First-principles data

Formula, Space group, Case, Theory, Remark, Result
zinc-blende Si0.5Ge0.5, -, -, LDA, -, atomic volume 21.1 Å3/atom
MgCd, P3m1, "neutral Cd vacancy (site 3 of 3), 24-atom cell, Mg-rich", PW91, doubtful: it includes the strain energy of another functional's geometry, defect formation enthalpy ΔH_f 0.68 eV
Ge1 O8 Si1 Sn1 Zr1, Imm2, -, PBEsol, -, m_h* (harmonic average over directions) 1.559 m0; maximum zone-centre phonon frequency ω_max of the modelled cell 844.1 cm-1
SnZnSe2, R3m, -, PBE+D3(BJ), -, m_h* (harmonic average over directions) 0.346 m0
Ti2CSi, Pmn21, -, PBEsol, doubtful: it includes the strain energy of another functional's geometry, enthalpy of formation -0.63 eV per atom
CaBGeP, -, "(100) film, about 8 Å thick (on the ordered crystal's own axes), with Pb for the outermost Ge", r2SCAN, -, work function Φ 3.66 eV
Hf1 Mg14 Sn1, Amm2, -, PBE, -, density of states within about 0.4 eV of the Fermi energy 0.482 states/eV per atom
anti-NiAs-type niobium(III) nitride, -, "point defect Ta_Nb, 1 in 18", PET-MAD-S 1.6 (machine-learned potential), -, substitution energy E_sub 0.09 eV
Heusler MnNi2Sb, Fm-3m, -, r2SCAN, -, density of states within about 0.2 eV of the Fermi energy 0.479 states/eV per atom; mean Fermi speed 5.003 10⁵ m/s; spin polarization around the Fermi energy -14.30 %; largest on-site spin moment 3.847 μB
cadmium dichloride, R-3m, "2D form, 2 layers", PBE+D3(BJ), -, cleavage energy 0.20 J/m2
Re1 Ru3, P63/mmc, -, rev-vdW-DF2, -, density of states within about 0.4 eV of the Fermi energy 0.729 states/eV per atom
rock-salt gallium mononitride(001) surface, -, 12.7 Å film, r2SCAN, doubtful: it includes the strain energy of another functional's geometry, surface energy γ 1.10 J/m2